{"compound": "low-density non-crystalline InGaZnO4 (mass density 4.75 g/cm³)", "system": "O atom (bonded to 1 In, 1 Ga and 2 Zn; 2.92 Å from the defect) at an O vacancy (charge +2; the missing O was bonded to 1 In and 2 Zn; nearest metals In at 2.3 Å, Zn at 2.5 Å, Zn at 2.8 Å, Ga at 3.2 Å and Ga at 3.4 Å)", "method": "LAK on r2SCAN geometries", "remark": "such values missed their lab check; a learned potential made the glass", "¹⁷O NMR quadrupolar coupling parameter C_Q [MHz]": 1.07}
{"compound": "amorphous phase of In-Ga-Zn-O with 1:3:6 cation stoichiometry", "system": "O atom (bonded to 2 Ga and 1 Zn; 3.30 Å from the defect) at an O vacancy (charge +2; the missing O was bonded to 1 Ga and 3 Zn; nearest metals Zn at 2.1 Å, Ga at 2.3 Å, Zn at 2.5 Å, Zn at 2.6 Å and Zn at 3.1 Å)", "method": "r²SCAN", "remark": "such values missed their lab check; a learned potential made the glass; includes a lasting rearrangement of the glass", "¹⁷O NMR quadrupolar coupling parameter C_Q [MHz]": 4.23, "asymmetry η_Q of the quadrupole coupling tensor": 0.19}